DFT results

Y$_{5}$SbSe$_{4}$ (Immm) | r2SCAN, from the Fermi surface | mean plasma frequency: 5.01 eV
Ti$_{3}$MoB$_{4}$ (Pm) | r2SCAN, from the Fermi surface | mean plasma frequency: 3.58 eV
BaPt$_{2}$Al (Pmmn) | r2SCAN, from the Fermi surface | mean plasma frequency: 4.34 eV
WC-type ZrSe (P-6m2) | r2SCAN, from the Fermi surface | mean plasma frequency: 1.07 eV